First-principles data

HSEsol run on Sc4N2Se3 in C2/m, (010) surface, 3.7 Å film finished: calculated lowest direct band-gap energy E_dir = 3.577 eV
HISS run on K2AgVS4 in Fddd finished: calculated lowest direct band-gap energy E_dir = 2.861 eV
GW (G0W0@r²SCAN) run on HfI₆Na₂ in R-3, rhombohedral, 2D sheet, 1 layer thick finished: calculated lowest direct band-gap energy E_dir = 5.192 eV
HSE06+D3(BJ) run on CaSb2O4 in C2/m, sheet, 1 layer finished: calculated lowest direct band-gap energy E_dir = 4.384 eV, hole effective mass (harmonic mean over directions) = 0.824 mₑ